DFT results

## beta-Ga<sub>2</sub>O<sub>3</sub> (C2/m, No. 12), Sn<sub>Ga</sub>–Li<sub>Ga</sub>, charge -1, on the Ga site with 6 O at 1.94 to 2.07 Å, atom: Li with 6 O at 1.98 to 2.32 Å, part of the defect
PBEsol ΔSCF on r2SCAN geometries results
remark: such values missed their lab check, which had only other elements
Li 1s binding energy minus that of lithium substituting for gallium in charge state -2: 0.41 eV